Computed values

MgZnO2 (Pmc21) with Ce on 6.25% of the Zn sites (1.3×10²¹ cm⁻³), ordered alloy, periodic array of neutral dopants, at the undoped r2SCAN lattice, no spin-orbit coupling by TASK on r2SCAN geometries (remark: the same calculation in HSE06 missed its lab check; the mass is rough, as the band is strongly mixed) => m*$_{e}$,opt 0.622 mₑ, bare free-carrier plasmon energy 1.71 eV
R3m phase of InGaZnO4 with thallium impurities occupying 6.25% of the zinc lattice sites (7.7×10²⁰ per cm³), crystal with Ga and Zn in separate layers, periodic array of neutral dopants, at the undoped r2SCAN lattice, no spin-orbit coupling by r²SCAN (remark: the same calculation in HSE06 missed its lab check; the mass is rough, as the band is strongly mixed) => m*$_{e}$,opt 0.436 mₑ, bare free-carrier plasmon energy 1.56 eV
HfS2 (P-3m1) with Br on 5.56% of the S sites (1.7×10²¹ cm⁻³), bulk layered crystal, periodic array of neutral dopants, at the undoped r2SCAN+rVV10 lattice, no spin-orbit coupling by HSE06 on r2SCAN+rVV10 geometries (remark: this method missed its lab check) => m*$_{e}$,opt 0.706 mₑ, bare free-carrier plasmon energy 1.80 eV
BP (F-43m) with 6.25% of the B atoms replaced by Ge (2.7×10²¹ cm⁻³), neutral dopants in a periodic supercell, undoped r2SCAN lattice parameters, without SOC by r²SCAN (remark: the same calculation in HSE06 missed its lab check) => m*$_{e}$,opt 0.438 mₑ, bare free-carrier plasmon energy 2.90 eV